compound  space group  measured  theory  result
In1 Sc2 Te1  #194  -  r2SCAN  shear modulus 31 GPa; E 80 GPa
hafnium silicon telluride  #129  -  r²SCAN+rVV10  signed spin polarisation of the current (majority +, minority −) 0.00 %; rms Fermi velocity 7.64 10⁵ m/s; smallest principal plasma frequency 1.25 eV; product of bulk resistivity and electron mean free path 29.4 10⁻¹⁶ Ω m²; best-axis ρλ product 20.9 10⁻¹⁶ Ω m²; highest ρλ among the transport axes 159.2 10⁻¹⁶ Ω m²
CaCu5-type lanthanum pentanickel(20-21) surface  -  LaNi5 (phase not stated): work function 3.47 eV (1200 to 1450 K, thermionic, at maximum emission current, thermionic emission)  r2SCAN  work function φ 3.70 eV
C49 hafnium disilicide(1 3 1) surface  #63  HfSi2 (Cmcm): work function 4.51 eV (298 K)  r2SCAN  work function φ 4.40 eV
Ca2 Na2 O10 Ta3  #139  -  r2SCAN  ħω_p,a 3.11 eV; Drude plasma frequency for E ∥ b 3.11 eV; ħω_p,c 0.05 eV
Ba2CrO5  C2/m  -  r²SCAN0  theoretical band gap E_g 3.58 eV
Ca2Cu2Ga  Immm  -  r2SCAN  r2SCAN resistivity of a square wire of width 8 nm at room temperature, including any spin-orbit correction 16.7 μΩ·cm; r2SCAN Drude scattering time τ of electrons at room temperature, including any SOC correction 12.7 fs; phonon contribution to the resistivity at 77 K from Ziman's formula with the r2SCAN functional and any spin-orbit coupling (SOC) correction 3.49 μΩ·cm; r2SCAN plasma energy including any spin-orbit correction 4.46 eV; d ln ρ_e-ph/dT at room temperature (r2SCAN, SOC-corrected where applicable) 0.352 % per K; r2SCAN electrical resistivity anisotropy ratio (max/min, including any SOC correction) 4.44
Al2 In1 Pd5  #139  -  PBEsol  volume per atom 14.8 Å^3/atom